Calculated properties

CaMgPb in Pnma, no. 62 / r2SCAN meta-GGA / D_calc 5.42 g/cm³ / energy relative to competing phases -87 meV per atom / cohesive energy per atom 2.78 eV per atom / electronic density of states at the Fermi level N(E_F) 0.04 per eV per atom
Sc3ZrN4 in Cmmm, no. 65 / r²SCAN+rVV10 / D_calc 5.11 g/cm³ / energy relative to competing phases -1 meV per atom / cohesive energy per atom 6.97 eV per atom / electronic density of states at the Fermi level N(E_F) 0.15 per eV per atom
LaSb3O9 in Cmcm, no. 63 / r²SCAN+rVV10 / D_calc 6.31 g/cm³ / energy relative to competing phases -57 meV per atom / cohesive energy per atom 5.02 eV per atom
Ga2TeSe2 in Cc / r²SCAN+rVV10 / D_calc 5.33 g/cm³ / energy relative to competing phases 30 meV per atom / cohesive energy per atom 3.36 eV per atom
Ni3IrGe4 in Pm, no. 6 / r2SCAN meta-GGA / D_calc 9.82 g/cm³ / energy relative to competing phases 8 meV per atom / cohesive energy per atom 4.87 eV per atom / electronic density of states at the Fermi level N(E_F) 0.28 per eV per atom
CaHfN2 in R-3m / r²SCAN+rVV10 / D_calc 7.94 g/cm³ / energy relative to competing phases -187 meV per atom / cohesive energy per atom 6.51 eV per atom
AgPSe in Pnma, no. 62 / r²SCAN+rVV10 / D_calc 5.39 g/cm³ / energy relative to competing phases 62 meV per atom / cohesive energy per atom 3.20 eV per atom / electronic density of states at the Fermi level N(E_F) 0.14 per eV per atom
La5Ge6 in Cmmm, no. 65 / r2SCAN meta-GGA / D_calc 6.52 g/cm³ / energy relative to competing phases 33 meV per atom / cohesive energy per atom 4.78 eV per atom / electronic density of states at the Fermi level N(E_F) 0.59 per eV per atom
AlGeO3 in P-31m, no. 162 / GGA-PBEsol / D_calc 4.18 g/cm³ / energy relative to competing phases 14 meV per atom
La32PN31 in P4mm, no. 99 / r²SCANh / D_calc 6.70 g/cm³ / energy relative to competing phases 22 meV per atom
Si3C in P-4m2 / r2SCAN meta-GGA / D_calc 2.72 g/cm³ / energy relative to competing phases 412 meV per atom / cohesive energy per atom 5.14 eV per atom / electronic density of states at the Fermi level N(E_F) 0.07 per eV per atom
AuSbTe in C2/c, no. 15 / r2SCAN meta-GGA / D_calc 8.69 g/cm³ / energy relative to competing phases -41 meV per atom / cohesive energy per atom 2.88 eV per atom